r2SCAN ΔSCF predicts that C on Si's site in β-Si3N4 (P63/m) (charge -2, atom: Si with 4 N at 1.72 to 1.90 Å and 1 C at 1.94 Å, 1.9 Å from the defect) (remark: such values missed their lab check; the frozen core may make Si's shifts 10 to 20% too large) has a Si 2p BE shift vs. pristine crystal of -1.93 eV, an initial-state component of the silicon 2p XPS chemical shift, referenced to the defect-free host of -1.70 eV and a final-state contribution to the Si 2p core-level shift relative to the perfect crystal of -0.23 eV.

r²SCAN predicts that fcc Ir(111) / ≈5 Å melt-quenched a-TaN / fcc Ir(111) (lowest-energy of 3 small cells, bottom to top, close-packed rows parallel, twin-related leads) (remark: this method missed its lab check; a learned potential made the glass) has an unrelaxed work of separation at the weakest rigid cut of 2.57 J/m², a work of separation with relaxation, at the weakest rigid cut of 1.18 J/m², an unrelaxed separation work between the underlying Ir and the TaN of 5.90 J/m² and a rigid work of adhesion of the TaN/top Ir interface of 6.00 J/m².

r2SCAN+rVV10 predicts that the reaction O-H* + MoO2Cl2 → O-MoO2Cl* + HCl at a full inhibitor layer of ethanol (bound by EtOH + OH* → C2H5O* + H2O; 5.4 per nm²), less one molecule per cell, on a-Al2O3 (7.2 OH/nm²) (1.11 nm² periodic slab model) (remark: not checked against measurements; one patch of a glass that a learned potential made; the slab has a lower form) has a ΔE_TS (vs. separated reactants) of -0.41 eV, a surface reaction barrier starting from the adsorbed state of 0.54 eV, an energy of the adsorbed products relative to the separated reactants of -0.42 eV and a reaction energy from the separated reactants to the separated products of -0.35 eV.

r²SCAN gives wurtzite AlN with Ca on 8.33% of the cation sites and Si on 8.33% of the cation sites ((0001) film at +3% biaxial strain, one quasi-random Al40Ca4Si4N48 cell) (remark: not checked against measurements) a stiffened longitudinal acoustic velocity along c of 9.92 km s⁻¹.

rev-vdW-DF2 predicts that BH* dissociation into B* and H* on F-covered Mo(110) (10.7 F atoms nm⁻²) (periodic surface cell of 1.12 square nanometres) (remark: this method missed its lab check on clean surfaces' barriers; the layer rearranges into a higher form than its reference, and a lower one may exist; the layer has a lower arrangement that the search missed; the barrier may be too high, as the path starts above the reactants' lowest state) has an activation energy from the adsorbed reactant of 0.67 eV.

HSE06 ΔSCF on r2SCAN+rVV10 geometries predicts that a Si atom (bonded to N and 3 C; one of 2 alike) of gaseous hexamethyldisilazane (SiMe3(NHSiMe3)) (isolated molecule) has a Si 2p3/2 binding energy (referenced to the vacuum level, calibrated to one measured line) of 105.91 eV and a Si 2p3/2 binding energy shift relative to Si bonded to 4 H in gas-phase SiH4 of -1.19 eV.

CCSD(T)//ωB97M-V predicts that the gas-phase reaction Ti(NMe2)3(OtBu) → Ti(NMe2)3(OH) + Me2C=CH2 (remark: not checked against measurements) has a Δ‡H at 298 K (one step) of 256.0 kJ mol⁻¹.

r2SCAN-D4//ωB97X-D3(BJ) gives dissociative electron attachment to gas-phase MoO(NH2)2 yielding O⁻ and Mo(NH2)2 (remark: not checked against measurements; a ground state's spin is unsure) a 0 K thermochemical threshold energy of 5.08 eV.